Computed values

formula & case & method & remark & E_B for H relative to H_i 4.9 Å into GaN (E_F at GaN VBM, E_B > 0 bound) [eV] & H trapping energy relative to the H interstitial 4.9 Å into GaN (positive = bound), E_F at the gap center of GaN [eV] \\
\hline
Si on Ga's site with added H near the interface of Si3N4 on the polar faces of GaN & 3.3 Å into the GaN from interface 1, the Ga face, (0001), of GaN against Si3N4 & HSE06 & one site in one model; the passivant doesn't stay bonded at the defect; not checked against measurements & -0.38 & -0.38 \\